Calculated properties

| formula | space group | system | method | result |
|---|---|---|---|---|
| PbZnO2 | P63mc | - | DFT (r2SCAN) | net magnetic moment 0.00 μB/atom |
| SrLa7Cr4Ru4O24 | P1 | - | DFT (r2SCAN) | net magnetic moment 0.17 μB/atom |
| orthorhombic As4S3 (tetraarsenic trisulfide) | Pnma | (011) slab | r²SCAN+rVV10 | ionization energy 5.88 eV |
| cubic Nb7MoCo8Sn8 | F-43m | - | DFT (r2SCAN) | density 8.68 g/cm³; energy above competing phases 35 meV/atom; cohesive energy 4.97 eV/atom; states at Fermi level 0.42 per eV per atom |
| hexagonal NaCuTe(11-24) surface | P6_3/mmc | - | the study of adsorption in HSE06 (starting from r²SCAN's structures) | adsorption energy of CO by HSE06 -0.55 eV |
| Fe4N3 | I4/mmm | - | DFT (r2SCAN) | density 6.76 g/cm³; energy above competing phases 157 meV/atom; cohesive energy 4.69 eV/atom; states at Fermi level 0.37 per eV per atom |
| rhombohedral Th7Sc3Pt7Au3Pb7Sn3 | R3m | - | r²SCAN+rVV10 | net magnetic moment 0.00 μB/atom |
| Sr2Pb2TeSe3 | I4/mmm | - | r²SCAN+rVV10 | formation energy -1.45 eV/atom |
| rock salt calcium selenide | Fm-3m | - | r²SCAN+rVV10 | volume 25.7 Å³/atom |
| cubic Fe2TaGa | Fm-3m | - | DFT (r2SCAN) | density 11.30 g/cm³; energy above competing phases 56 meV/atom; cohesive energy 5.18 eV/atom; states at Fermi level 0.40 per eV per atom |
| cubic Co2Zn3 | P4_132 | - | DFT (r2SCAN) | bulk modulus 142 GPa |
| hexagonal YPt3Be2 | P6/mmm | neutral Pt vacancy defect | DFT (r2SCAN) | change of the net moment by a vacancy 0.00 μB |